First-principles data

Calculations on interstitial Ni (Niᵢ) in GaAlSb₂ (space group P4̄m2, no. 115) (ordered phase of the alloy) with HSE yield a nearest-neighbour Ni–Sb distance, charge state +1 of 2.56 Å and a nearest-neighbour Ni–Ga distance, charge state 0 of 2.47 Å.